Al3Hf5N (No. 193) was studied in r2SCAN, where its rigidity modulus equals 91 GPa and its tensile modulus equals 224 GPa. Within r2SCAN, Mo2Nb5Ta5 (No. 123) is found to have a rigidity modulus of 39 GPa and a tensile modulus of 111 GPa. Bi6NpO12 (R-3) was studied in r2SCAN, where its rigidity modulus equals 29 GPa and its tensile modulus equals 74 GPa. BeZnSn2As4 (I-4) was studied in r2SCAN, where its rigidity modulus equals 41 GPa and its tensile modulus equals 101 GPa. Pm3Er (P63/mmc) was studied in r2SCAN, where its rigidity modulus equals 21 GPa and its tensile modulus equals 54 GPa. antiperovskite Ba3OSn was studied in r2SCAN+rVV10, where its rigidity modulus equals 29 GPa and its tensile modulus equals 71 GPa. Cu2FePbTe4 (No. 121) was studied in r2SCAN, where its rigidity modulus equals 16 GPa and its tensile modulus equals 42 GPa. Within r2SCAN+rVV10, defect chalcopyrite CdAl2Te4 (I-4) is found to have a rigidity modulus of 18 GPa and a tensile modulus of 46 GPa. Within r2SCAN+rVV10, Ce4O10Zr (No. 166) is found to have a rigidity modulus of 87 GPa and a tensile modulus of 228 GPa. Ba3Sr4O7 (Immm) was studied in r2SCAN, where its rigidity modulus equals 46 GPa and its tensile modulus equals 116 GPa. Within r2SCAN, AlNi4Zr5 (No. 83) is found to have a rigidity modulus of 45 GPa and a tensile modulus of 122 GPa. SrAl4O7 (C2/c) was studied in r2SCAN+rVV10, where its rigidity modulus equals 52 GPa and its tensile modulus equals 136 GPa. Within r2SCAN, KLiSe (No. 129) is found to have a rigidity modulus of 16 GPa and a tensile modulus of 41 GPa. PbSnTe2 (No. 123) was studied in r2SCAN+rVV10, where its rigidity modulus equals 29 GPa and its tensile modulus equals 73 GPa. Within r2SCAN, O3Ru (No. 182) is found to have a rigidity modulus of 116 GPa and a tensile modulus of 286 GPa. Au2BaGeS4 (No. 23) was studied in r2SCAN+rVV10, where its rigidity modulus equals 12 GPa and its tensile modulus equals 32 GPa. CuO6S2Sr (No. 15) was studied in r2SCAN+U, where its rigidity modulus equals 27 GPa and its tensile modulus equals 70 GPa. NaSbTe2 (No. 166) was studied in r2SCAN+rVV10, where its rigidity modulus equals 20 GPa and its tensile modulus equals 51 GPa. AsO5Sb (No. 19) was studied in r2SCAN, where its rigidity modulus equals 46 GPa and its tensile modulus equals 112 GPa. Within r2SCAN, Fe2NdP2 (No. 139) is found to have a rigidity modulus of 55 GPa and a tensile modulus of 139 GPa. Within r2SCAN, ScNbC2 (R-3m) is found to have a rigidity modulus of 175 GPa and a tensile modulus of 421 GPa. MnPd3O6 (Cmmm) was studied in r2SCAN+U, where its rigidity modulus equals 68 GPa and its tensile modulus equals 184 GPa. Se4SnZr (No. 164) was studied in r2SCAN+rVV10, where its rigidity modulus equals 21 GPa and its tensile modulus equals 53 GPa. AlRh4Sc3 (No. 123) was studied in r2SCAN, where its rigidity modulus equals 72 GPa and its tensile modulus equals 189 GPa.